Simulation summary

crystal	space group	case	functional	remark	result
Ba₃NiO₉Ru₂	P3̄m1, no. 164	substitutional cobalt impurity at the ruthenium site, 1 in 4	r²SCAN	not the ground state	lattice parameter a 5.652 Å; c-axis lattice parameter 6.934 Å; avg. dopant–NN distance (6 neighbors) 1.997 Å; relative change in volume per atom -1.339 %
AlIrLa	Pnma, no. 62	-	r²SCAN	-	electronic DOS in a window of about ±0.4 eV centered on the Fermi energy 0.567 states/eV per atom
Al₂In₂SSe₃	Pm, no. 6	-	LDA	-	electron band mass 0.24 m0
TaReSi	P31m	neutral Si vacancy (9-fold site), 27-atom cell	r²SCAN+SOC	-	electronic DOS in a window of about ±0.4 eV centered on the Fermi energy 0.399 states/eV per atom
Ti2IrGe2	C2/m	(100) surface, 8.7 Å film	r²SCAN+SOC	doubtful: it includes the strain energy of another functional's geometry	surface energy γ 1.78 J/m²
Al₃La₆Ni₄RuSn	P6̄m2, no. 187	neutral ruthenium on the aluminum site, 30-atom cell, from the pure elements	vdW-DF-cx	doubtful: it includes the strain energy of another functional's geometry	ΔEf 1.04 eV
NiIn2GeO6	R3	Ga substituting for Ge, 1 in 4	HSE	doubtful: it includes the strain energy of another functional's geometry	substitutional energy 1.71 eV
Pt3Cu2	P-3m1	(10-10) surface, 9.4 Å film	HSE	doubtful: it includes the strain energy of another functional's geometry	surface energy γ 2.08 J/m²
ScGaN2	C2/m	(010) surface, 4.6 Å film	r²SCAN	doubtful: the cell's symmetry or starting geometry may have kept it from a lower structure	calculated E_gap 0.00 eV
Mg₂PtSn	P6₃/mmc, no. 194	(112̄0) slab, 11.5 Å film	AM05	-	surface energy γ 0.98 J/m²
Cu₂PdPt₈	C2/m, no. 12	-	PET-OMAD-S (machine-learned potential)	-	lowest optical phonon frequency at Γ (imaginary shown as negative) 76.57 1/cm
F₆Mn₂Sr	P3̄1m, no. 162	(101̄1) slab, 7.0 Å film	r²SCAN+rVV10	doubtful: the result may have an error that comes from the set-up or the analysis	maximum spin magnetic moment on a single atom 4.374 μ_B
In3BAs2Sb2	Cm	(010) surface, 4.2 Å film	r²SCAN	-	mean nearest-neighbor separation 2.363 Å; vertical distance between the film's topmost and bottommost nuclei 3.278 Å; minimum atomic pair distance r_min 2.012 Å
γ2-Mn5Al8	R3m	Mo substituting for Mn (next to 7 Al and 5 Mn), 1 in 10	r²SCAN	doubtful	electronic DOS in a window of about ±0.4 eV centered on the Fermi energy 0.524 states/eV per atom; spin polarization ratio near the Fermi energy -29.94 %; total magnetization of the cell 18.87 μ_B; maximum spin magnetic moment on a single atom 3.478 μ_B
Ga₂Ni₅Sb	I4/mmm, no. 139	(1 0 0) slab, 7.5 Å film	HSE	doubtful: the average over energy may be far from the value at the Fermi level itself, and can even change the other way	electronic DOS in a window of about ±0.2 eV centered on the Fermi energy 0.367 states/eV per atom
3R-CuInO₂	-	substitutional aluminum impurity at the indium site, 1 in 7	LDA+U	-	calculated largest spacing between adjacent energy levels near the Fermi level 0.799 eV; calculated HOMO-LUMO energy gap ΔEHL 0.799 eV